Mn2FeSbO6 (space group P21/c), at 300 K | r2SCAN+U | median mean free path Λ of thermal energy carriers: 17 nm | median heat-carrier speed: 3.2 km s⁻¹ | median relaxation time of heat-carrying phonons: 5.1 ps
Cr2Se3 (space group P-31c), at 600 K | r2SCAN | median mean free path Λ of thermal energy carriers: 24 nm | median heat-carrier speed: 2.4 km s⁻¹ | median relaxation time of heat-carrying phonons: 9.0 ps